Mg5O6Zn (010) [Cmmm], 6.3 Å thick by LDA (remark: doubtful: it includes the strain energy of another functional's geometry) -> surface energy 1.30 J m⁻²
ZrNbCN [P4/mmm], (110) surface, 9.1 Å film by PBE -> surface energy 1.24 J m⁻²
Ag2NiSn (100) [Pmn2_1], 9.1 Å thick by PBEsol -> surface energy 0.94 J m⁻²
tetragonal HfO2 (101), 11.7 Å thick by PET-OMAD-S (machine-learned potential) -> surface energy 1.23 J m⁻²
wurtzite ZnS [P63mc], (10-10) surface, 13.1 Å film by PET-OMAD-S (machine-learned potential) -> surface energy 0.46 J m⁻²
La3Sn (111) [Pm-3m], 5.8 Å thick by PET-OMat-S (machine-learned potential) -> surface energy 0.62 J m⁻²
Cd3S2Se (11-20) [P3m1], 4.3 Å thick by PBE -> surface energy 0.25 J m⁻²
FeSi-type OsSi [P213], (001) surface, 7.1 Å film by PBE (remark: doubtful: it includes the strain energy of another functional's geometry) -> surface energy 2.52 J m⁻²
tetragonal WSi2 [I4/mmm], (001) surface, 15.6 Å film by MACE-MPA-0 (machine-learned potential) -> surface energy 2.23 J m⁻²
CV2 (10-10) [P-3m1], 5.0 Å thick by PBEsol -> surface energy 3.63 J m⁻²
rock-salt LuSe [Fm-3m], (110) surface, 8.0 Å film by PBE+D4 (remark: doubtful: it includes the strain energy of another functional's geometry) -> surface energy 1.05 J m⁻²
FeSb2 [Pnnm], (001) surface, 6.2 Å film by MACE-MPA-0 (machine-learned potential) -> surface energy 0.94 J m⁻²
AsIn2P (11-20) [R3m], 6.4 Å thick by r2SCAN (remark: doubtful: it includes the strain energy of another functional's geometry) -> surface energy 0.67 J m⁻²
Ba2LaNbO6 (010) [C2/m], 6.1 Å thick by PBEsol (remark: doubtful: it includes the strain energy of another functional's geometry) -> surface energy 0.97 J m⁻²
CoH6VZr2 (010) [Amm2], 7.2 Å thick by PBE -> surface energy 1.54 J m⁻²
rutile O2V (100), 6.8 Å thick by r2SCAN (remark: doubtful: it includes the strain energy of another functional's geometry) -> surface energy 0.84 J m⁻²